C8H8Cl2O6 (P21/c) / r2SCAN+rVV10 / effective mass of holes in the b direction: 2.7 m_e / hole effective mass along the c axis: 4.5 m_e